DFT (r2SCAN) predicts that V on Zr's site in amorphous ZrSiO4 (mean over sites) (remark: the same calculation in HSE06 failed its lab check; a learned potential made the glass) has a transition level above valence band (+1/0) of 1.54 eV, a transition level above valence band (0/-1) of 2.69 eV and a transition level above valence band (-1/-2) of 4.14 eV.